Computed values

LiC2S2 (space group C2/m, monoclinic) was studied in GGA-PBEsol (remark: without LO-TO splitting), where its highest-frequency Γ mode without LO–TO splitting equals 1477 cm-1.
Within MACE-MPA-0 (machine-learned potential), theta-manganese mononitride (space group I4/mmm, tetragonal) (biaxial ε∥ = +1.6%, (001) plane) is found to have a largest normal-mode wavenumber at the simulation cell's Brillouin-zone center of 349.4 cm-1, an energy relative to the unstrained structure of 2.871 meV/atom and a mean in-plane stress (negative in compression) of 3.224 GPa.
Within HSE, AlTlZnSe3Te (space group P1, triclinic) (biaxial ε∥ = -1.5%, (001) plane) is found to have a longest Se–X distance (X = first-shell neighbor) of 2.688 angstrom and an out-of-plane strain normal to (001) of 1.455 %.
Pt2Mo2Ti3Hf (space group I4mm, tetragonal) (biaxial ε∥ = +2.4%, (110) plane) was studied in GGA-PBEsol (remark: without LO-TO splitting), where its highest-frequency Γ mode without LO–TO splitting equals 280 cm-1.
CuAsS (space group P-3m1, trigonal) was studied in PET-OMat-S (machine-learned potential), where its min. optical phonon freq. at Γ (imag. as negative) equals 61.32 cm-1.
AlMg3 (space group Fmmm, orthorhombic) was studied in r²SCAN, where its average DOS within approximately ±0.4 eV of the Fermi level equals 0.392 states/eV per atom and its largest normal-mode wavenumber at the simulation cell's Brillouin-zone center equals 291.7 cm-1.
BeMg3As2O (space group P4/mmm, tetragonal) was studied in TPSS, where its computed band gap equals 0.00 eV.
Within optPBE-vdW, AlSe2 (space group C2/m, monoclinic) is found to have a volume per atom of 23.5 A^3/atom.
Ga3InNP2As (space group Pmm2, orthorhombic) was studied in evGW0@r2SCAN, where its computed band gap equals 0.69 eV.
BiIr2SbP2 (space group P21, monoclinic) was studied in GGA-PBEsol (remark: doubtful), where its ⟨ε∞⟩ equals 24.05 and its long-wavelength refractive index n∞ averaged over polarisation directions equals 4.904.
Within r2SCAN+D4, RbMgCl3 (rubidium magnesium chloride) (space group Pm-3m, cubic) (biaxial ε∥ = +1%, (110) plane) (remark: without LO-TO splitting) is found to have a highest-frequency Γ mode without LO–TO splitting of 273 cm-1.
V3W (space group Cmcm) was studied in r²SCAN, where its average DOS within approximately ±0.2 eV of the Fermi level equals 1.272 states/eV per atom.
Within MACE-MPA-0 (machine-learned potential), Zn3TiSc2 (space group Cmmm, orthorhombic) is found to have a bulk modulus K of 72 GPa.
Y2AlInO6 (space group Cm) was studied in r2SCAN+D3(BJ)-ATM (remark: doubtful: it includes the strain energy of another functional's geometry), where its formation energy per atom equals -3.25 eV per atom.
BiSrRbBr6 (space group P312, trigonal) was studied in DFT-LDA, where its me* equals 0.73 m0.
Within SG4, Sr3BaCl4I4 (space group I4mm, tetragonal) (remark: doubtful) is found to have a harmonic mean of the directional hole effective masses of 0.648 m0.